First-principles data

Formula, Space group, Case, Method, Remark, Result
silicon(IV) oxide, P2₁/c, holes, HSE06 with spin–orbit coupling, -, Seebeck coefficient α for a doping density of 1e+18/cm³ at 900 K 812 uV/K; Seebeck coefficient α for a doping density of 1e+19/cm³ at 900 K 614 uV/K; Seebeck coefficient α for a doping density of 1e+20/cm³ at 900 K 416 uV/K; Seebeck coefficient α for a doping density of 1e+21/cm³ at 900 K 224 uV/K
CeHf₇O₁₆, P1, -, r²SCAN, signs depend on the cell's orientation, second harmonic generation (SHG) coefficient d16 -5.15 pm/V; second harmonic generation (SHG) coefficient d23 3.82 pm/V; second harmonic generation (SHG) coefficient d13 3.10 pm/V; second harmonic generation (SHG) coefficient d12 -2.93 pm/V; second harmonic generation (SHG) coefficient d11 1.97 pm/V; second harmonic generation (SHG) coefficient d31 -1.43 pm/V
Mg₃MoN₃, Cmcm, -, r²SCAN, -, mean Mg on-site force constant 128 N/m; mean Mo on-site force constant 368 N/m; mean N on-site force constant 223 N/m
ytterbium dibromide, Pbca, -, r²SCAN+rVV10, -, mean Yb on-site force constant 70 N/m; mean Br on-site force constant 59 N/m